Simulation summary

Q: What does DD-r²SCAN give for Ca on La's site next to N on O's site in rhombohedral LaAlO3 (R-3c) (in its lowest form at each charge) (remark: rough, as the host's stress is far from linear; depends on the cell's size; not checked against measurements)?
A: The shift per unit pressure of the (+3/+2) defect level measured from the valence band edge, ET − EV is -20 meV/GPa and the pressure dependence of the (+3/+2) level depth below EC, d(EC − ET)/dP is 12 meV/GPa.

Task: estimate the DD-r²SCAN result for Ga on the Si site paired with N on the O site (Ga_Si–N_O) in alpha-quartz silicon(IV) oxide (in its lowest form at each charge) (remark: depends on the cell's size; its two charges lie on unlike sites or axes; not checked against measurements).
Answer: shift per unit pressure of the (+1/0) defect level measured from the valence band edge, ET − EV 102 meV/GPa and pressure dependence of the (+1/0) level depth below EC, d(EC − ET)/dP 27 meV/GPa